First-principles data

formula  symmetry  method  remark  result
BaAlInO4  P63  TASK  doubtful  hole mass (harmonic mean over directions) 2.934 m_e
BaMgSe2  #194  LDA  -  hole mass (harmonic mean over directions) 0.309 m_e
Sr3Al2As3P  #5  r2SCAN  -  mean electron effective mass 0.70 m_e
TaNbF8  Cmmm  rVV10  doubtful: it relaxed to a cell whose proportions differ from the given one's by over 8%  bulk modulus 50 GPa